Computed values

BaYGa$_{3}$O$_{7}$ (Cmm2) by DFT (r2SCAN) => Ga 4p orbital occupancy per atom 0.8, occupied Ga 4p band center relative to the valence band maximum -2.85 eV, O 2p orbital occupancy per atom 5.0, occupied O 2p band center relative to the valence band maximum -1.67 eV
Sr2Au7Sn (P-4m2) by DFT (r2SCAN) => dip position in the reflection spectrum 410 nm, reflectance at the dip 38 %
Pt2Cu3Au (P4/mmm) by DFT (r2SCAN) => B$_{0}$ 194 GPa
La6Cu2Au (Immm) by DFT (r2SCAN) => DOS at the Fermi level (SOC included) 1.02 per eV per atom